Simulation summary

1. LaBi3 (I4/mmm): r2SCAN+SOC (remark: doubtful: it includes the strain energy of another functional's geometry) formation energy -0.58 eV per atom
2. BaCuAs (P63/mmc), neutral As vacancy, 24-atom cell, from the pure elements: rMS-RPBEl (remark: doubtful: it includes the strain energy of another functional's geometry) formation energy 3.32 eV
3. ordered Cs0.5Li0.5Cl (P4/nmm): DFT-HSE06 computed band gap 6.36 eV
4. MgPt7 (Fm-3m), substitutional Ag impurity at the Pt site (AgPt) (next to 12 Pt), 1-in-28 replacement: r2SCAN+SOC (remark: doubtful: it includes the strain energy of another functional's geometry) substitution energy 0.55 eV
5. C2Hf5N4Ti (P-3m1), neutral vacancy on the N sublattice (VN) (site 2 of 2), 36-atom simulation cell, with respect to the elemental phases: r2SCAN+SOC (remark: doubtful: it includes the strain energy of another functional's geometry) formation energy 3.48 eV
6. CoIrZnZr (110) (F-43m), 8.7-Å-thick slab: DFT-HSE06 computed band gap 0.00 eV
7. Cs2F5OSb (I4mm): PBEsol+D3(BJ) (remark: doubtful) hole mass (harmonic mean over directions) 3.836 m_e
8. O5PdRaSr2 (Immm): DFT-PBEsol lattice constant a 3.965 Å, lattice constant b 5.966 Å, lattice constant c 11.64 Å, density 7.088 g/cm³, mean distance to the nearest neighbour 2.221 Å, mean distance from Pd to its 6 nearest neighbours 2.023 Å
9. HgS6Se2Zn7 (P3m1), neutral vacancy on the Se sublattice (VSe) (site 2 of 2), 48-site supercell: PBE0-1/3 computed widest gap near the Fermi level 3.240 eV, computed gap between filled and empty levels 3.240 eV
10. In3AlO6 (P-6m2): DFT-HSE06 computed smallest direct gap 3.243 eV
11. Bi2RhTi4 (C2/c): vdW-DF-cx (remark: doubtful: the average over energy may be far from the value at the Fermi level itself, and can even change the other way) density of states within about 0.4 eV of the Fermi level 1.059 states/eV per atom
12. GeSbTe3, substitutional S impurity at the Te site (STe) (next to 1 Ge and 2 Sb) in a sheet, 8.33% S doping: r2SCAN+SOC density of states within about 0.4 eV of the Fermi level 0.470 states/eV per atom